We ran DFT (PBE) on tetragonal Ga2AlNSb2 in I-4m2 and found that its E_form is 0.2 eV per atom.

When WC-type molybdenum monophosphide is calculated with DFT-LDA, the E_form is -0.8 eV per atom.